According to r²SCAN, iridium on the ruthenium site (Ir_{Ru}) in RuAl in Pm-3m (remark: not checked against measurements) has a relative formation energy of Ir (most stable site = 0) under extreme Ru-rich conditions, at which a native defect forms at no energy cost of 0.00 eV, a relative formation energy of Ir (most stable site = 0) under extreme Al-rich conditions, at which a native defect forms at no energy cost of 0.00 eV and a formation energy relative to the most stable Ir site, at the midpoint of the chemical potential range of 0.00 eV.

According to r²SCAN, iridium on the aluminum site (Ir_{Al}) in CuAl2 in I4/mcm (remark: not checked against measurements) has a relative formation energy of Ir (most stable site = 0) under extreme Cu-rich conditions, at which a native defect forms at no energy cost of 0.72 eV, a relative formation energy of Ir (most stable site = 0) under extreme Al-rich conditions, at which a native defect forms at no energy cost of 2.06 eV and a formation energy relative to the most stable Ir site, at the midpoint of the chemical potential range of 1.39 eV.